With DFT (PBEsol), we obtain for Ba3Mg2Cu2As4 [P-3m1] a Hill-averaged shear modulus G_H of 36.54 GPa, an E_Hill of 89.55 GPa, a C11 of 106.6 GPa, a C12 of 32.99 GPa, a C13 of 30.04 GPa and a C33 of 91.56 GPa. With PBEsol+SOC, we obtain for Ba2MoZnN (barium molybdenum zinc nitride) [P4/mmm] a DOS near E_F (about ±0.2 eV) of 0.885 states/eV per atom, a maximum atom-resolved spin moment of 1.233 Bohr magnetons and a largest magnitude of the atomic orbital moment μ_L of 0.037 Bohr magnetons.